According to r2SCAN with HSE06 band edges + a hydrogenic model with r2SCAN's band mass, S on Si's site in FeSi-type RuSi (P213) (remark: an unsure finite-size correction; spin-orbit coupling matters here, and is left out; a level near a band edge may be too shallow; this method missed its lab check) has an E(2+/+) - E_VBM of 0.70 eV, an E_CBM - E(2+/+) of 0.05 eV, an E(+/0) - E_VBM of 0.73 eV and an E_CBM - E(+/0) of 0.01 eV.
According to DFT-HSE06, zinc at an interstitial site in monoclinic As₂Te₃ (remark: a lower state may be missing; spin-orbit coupling matters here, and is left out; this method missed its lab check) has an E(2+/0) - E_VBM of 0.42 eV and an E_CBM - E(2+/0) of 0.34 eV.
At the DD-r2SCAN level, zinc at an interstitial site in c-Si (M_tot = 0 μ_B at q = +2, M_tot = 1 μ_B at q = +1) shows an E(2+/+) - E_VBM of 0.26 eV and an E_CBM - E(2+/+) of 0.89 eV.
According to r2SCAN with HSE06 band edges, chromium at an interstitial site in ZrO₂ (P4₂/nmc) (remark: a lower state may be missing; less sure for a partly filled d or f shell; a charge may not be stable; the host's gap may be too narrow) has an E(3+/2+) - E_VBM of 3.73 eV, an E_CBM - E(3+/2+) of 1.98 eV, an E(2+/+) - E_VBM of 3.96 eV and an E_CBM - E(2+/+) of 1.75 eV.
According to r2SCAN+rVV10 with HSE06 band edges, cobalt at an interstitial site in α-GeTe (remark: a lower state may be missing; spin-orbit coupling matters here, and is left out; less sure for a partly filled d or f shell; this method missed its lab check) has an E(+/−) - E_VBM of 0.40 eV and an E_CBM - E(+/−) of 0.32 eV.
According to DD-PBE0 on r2SCAN geometries, an extra Mg atom in hydrogenated amorphous silicon carbonitride (SiCN:H) with 39% H (mean over cells' lowest sites) (remark: not checked against measurements; the glass is a bond-switching model) has an E(2+/0) - E_VBM of 2.37 eV.
At the DFT-HSE06 level, substitutional gallium on the yttrium site in Al₃YN₄ (Cm) (ordered alloy) (remark: a charge may not be stable; the carriers may be the host's own; the host's gap may be too narrow) shows an E(2+/+) - E_VBM of 0.13 eV and an E_CBM - E(2+/+) of 3.61 eV.
At the rev-vdW-DF2 level, Te_Ga in free-standing monolayer GaTe (remark: such values missed their lab check) shows an E(−/2−) - E_VBM of 2.19 eV, an E_CBM - E(−/2−) of -0.74 eV and a CTL (-1/-2) w.r.t. vacuum of -3.31 eV.
At the rev-vdW-DF2 level, Cl substitutional at the S site of freestanding single-layer 2H-WS₂ (remark: such values missed their lab check) shows an E(+/0) - E_VBM of 1.22 eV, an E_CBM - E(+/0) of 0.64 eV, a CTL (+1/0) w.r.t. vacuum of -4.71 eV, an E(0/−) - E_VBM of 1.89 eV, an E_CBM - E(0/−) of -0.03 eV and a CTL (0/-1) w.r.t. vacuum of -4.04 eV.
According to r2SCAN with HSE06 band edges, substitutional germanium on the tungsten site in WO₃ (P2₁/c) (remark: the host's gap is unsure; the carriers probably lie mostly on the host's atoms) has an E(3+/2+) - E_VBM of 0.92 eV, an E_CBM - E(3+/2+) of 2.19 eV, an E(2+/2−) - E_VBM of 1.29 eV and an E_CBM - E(2+/2−) of 1.81 eV.
At the rev-vdW-DF2 level, Fe substitutional at the Se site of freestanding single-layer 2H-MoSe₂ (remark: such values missed their lab check) shows an E(+/0) - E_VBM of 0.49 eV, an E_CBM - E(+/0) of 1.00 eV, a CTL (+1/0) w.r.t. vacuum of -5.04 eV, an E(0/−) - E_VBM of 1.38 eV, an E_CBM - E(0/−) of 0.11 eV and a CTL (0/-1) w.r.t. vacuum of -4.15 eV.
According to DFT-r2SCAN, N on O's site in amorphous In-Ga-Zn oxide (In:Ga:Zn = 1:1:4) (at an O site originally bonded to Ga at 1.84 Å, Zn at 1.99 Å, In at 2.18 Å, Zn at 2.25 Å) (remark: a learned potential made the glass; not checked against measurements, and a related check on crystals missed; one site in one model) has an E(+/−) - E_VBM of 0.30 eV.
At the DD-RSH-CAM level, interstitial Zn in HfSiO4 (I41/amd) (remark: a lower state may be missing; this method missed its lab check) shows an E(2+/0) - E_VBM of 6.36 eV, an E_CBM - E(2+/0) of 2.50 eV, an E(0/2−) - E_VBM of 7.34 eV and an E_CBM - E(0/2−) of 1.53 eV.
According to DD-RSH-CAM, interstitial Ti in zinc-blende ZnSe (F-43m) (remark: a lower state may be missing; less sure for a partly filled d or f shell; this method missed its lab check) has an E(2+/+) - E_VBM of 2.10 eV and an E_CBM - E(2+/+) of 0.98 eV.
At the DFT-r2SCAN level, substitutional mercury on the gallium site in hexagonal GaN (M_tot = 1 μ_B at q = 0, M_tot = 0 μ_B at q = -1) (remark: this method missed its lab check) shows an E(0/−) - E_VBM of 0.38 eV and an E_CBM - E(0/−) of 1.99 eV. When GaN (wurtzite, P63mc) is measured, the defect level above the valence band is 0.41 eV (for Hg, acceptor, Ga site) and the defect level above the valence band is 0.8 eV (for Hg, acceptor, Ga site).
According to DFT-HSE06, phosphorus at an interstitial site in zinc blende CdS (F4̄3m) (remark: a lower state may be missing; a charge may not be stable; this method missed its lab check) has an E(3+/2+) - E_VBM of 0.81 eV, an E_CBM - E(3+/2+) of 1.29 eV, an E(2+/+) - E_VBM of 0.91 eV and an E_CBM - E(2+/+) of 1.20 eV.